First-principles data

| Compound | Space group | Case | Method | Calculated energy gap [eV] | measured |
|---|---|---|---|---|---|
| Zn4CaSeTe4 | #44 | - | r²SCAN+D3(BJ) | 1.60 | - |
| Heusler AlCo2Ti | #225 | - | PBEsol | 0.00 | - |
| Rh6Cu3SnSi2 | Immm | - | HSE06 | 0.00 | - |
| YCe3O | #221 | at 0.5 GPa | HSE06 | 0.00 | - |
| SrPbCu2O2S2 | P3m1 | - | HSE06 | 0.00 | - |
| Al2O3 | Cmc21 | +2% biaxial strain in the (001) plane | r2SCAN | 4.81 | unstrained Al2O3 (α, R-3c): band gap = 8.8 eV (direct) |
| KCdSbBrCl5 | P1 | - | HSE06 | 4.19 | - |
| AlCu2La | #166 | - | HSE06 | 0.00 | - |
| ordered Sc0.5Al0.5N | #141 | - | HSE06 | 2.10 | - |
| Pb4S2SeTe | #121 | - | M06-SX | 0.60 | - |
| CaMgSe2 | P4/mmm | -0.5% biaxial strain in the (100) plane | B3LYP | 2.50 | - |
| GaNb5 | #10 | uniaxially strained by +1.5% along [100] | HISS | 0.00 | - |